Computed values

Li4 Mn1 O6 W1 in C2 by r2SCAN+U -> magnetization M 0.42 μ_B/atom
Ca2 Ga9 Ru5 in I4/mmm by DFT (r2SCAN) -> plasma frequency 2.16 eV, Fermi velocity v$_F$ (rms) 3.41 ×10⁵ m/s, ρ$_0$ × λ 37.3 ×10⁻¹⁶ Ω m², minimum plasma frequency 2.00 eV, maximum plasma energy ħω_p 2.24 eV, electrical resistivity times electron mean free path (ρ·λ) for transport along the best axis 34.7 ×10⁻¹⁶ Ω m²
C$_{12}$H$_{12}$Ho$_2$N$_2$O$_{16}$ in P$\bar{1}$ by r2SCAN+rVV10 (remark: 4f levels left out) -> band-gap shift per unit pressure -130 meV/GPa, calculated derivative of the band gap with respect to ln V 3.54 eV, calculated direct band gap deformation potential ∂E$_g$,dir/∂ln V 3.81 eV, modulus of hydrostatic compression 27.2 GPa
Al1 Ni2 in Pnma by DFT (r2SCAN) -> imaginary part of the interband dielectric function at 0.5 eV 51, imaginary part of the interband dielectric function at 0.75 eV 52, imaginary part of the interband dielectric function at 1 eV 52, imaginary part of the interband dielectric function at 1.25 eV 37, imaginary part of the interband dielectric function at 1.5 eV 25, imaginary part of the interband dielectric function at 2 eV 16
C10H12CoNO7P in #2 by r2SCAN+rVV10 -> separation of the two highest valence bands in the VBM spin channel 0.04 eV
As4 Ca3 Ga2 in C2/c by r2SCAN+SOC -> energy separation of the spin-split valence bands 0.00 meV, spin-splitting coefficient α$_{VB}$ 0.00 eV Å, SOC-induced conduction-band spin splitting 0.00 meV, k-linear conduction-band spin-splitting coefficient 0.00 eV Å
NiAuSn in F-43m by DFT (r2SCAN) -> reflectance trough wavelength 580 nm, reflectance at the dip minimum 56 %
Cu1 I1 La1 in P$\bar{3}$m1 by r2SCAN+rVV10 -> CIELAB lightness L* 51, redness (a*) 2, color parameter b* -10, C* 10
Tl3At2Br in Immm by r2SCAN+rVV10 -> volume per atom 41.2 Å³/atom
Au4 Ca1 Cu1 Zn2 in R$\bar{3}$m by DFT (r2SCAN) -> formation energy per atom -0.35 eV per atom
Hg3GeTe2F6 in P-3m1 by r2SCAN+rVV10 -> Ge–F nearest-neighbor distance 1.81 angstrom, Hg–Te nearest-neighbor distance 2.65 angstrom
Na3 O5 Re1 in P3$_1$21 by r2SCAN shifted to the HSE06 gap -> static refractive index n(0) 1.91, ε$_∞$ 3.64, refractive index n (λ = 589 nm) 1.97, zero-frequency electronic birefringence Δn(0) 0.005, birefringence Δn at 589 nm 0.006, Abbe number 20